| crystal | symmetry | system | method | average DOS within approximately ±0.4 eV of the Fermi level [states/eV per atom] |
|---|---|---|---|---|
| In2Al3O8 | #12 | - | r²SCAN | 0.536 |
| Ag4TeS5 | #87 | - | LAK | 0.498 |
| Co4Hf2SiGe3 | #38 | - | HISS+SOC | 0.286 |
| Zr3Ag | #223 | Pd incorporated on the Ag sublattice (Pd_Ag), doped with 25% palladium | vdW-DF2 | 1.295 |
| Au6CuIn2 | P42/mnm | - | PBEsol | 0.243 |
| NbAuAl | #194 | neutral Nb vacancy (V_Nb), 36-atom simulation cell | WC | 0.705 |
| Zr2WMoS8 | #6 | Hf incorporated on the Zr sublattice (Hf_Zr) (site 2 of 2), 1 out of 8 | r²SCAN+D3(BJ) | 0.518 |
| WMoIrRh | Pmmm | - | HSE06 | 0.385 |